A neutral O interstitial in rhombohedral Sb (R-3m) (32-atom cell, from the pure elements) was studied in PBE (remark: doubtful), where its defect formation energy equals -0.89 eV.
The neutral point defect Al_{Co} in AlCo2Nb (P4/mmm) (32-atom cell, from the pure elements) was studied in LDA (remark: doubtful: it includes the strain energy of another functional's geometry), where its defect formation energy equals 0.11 eV.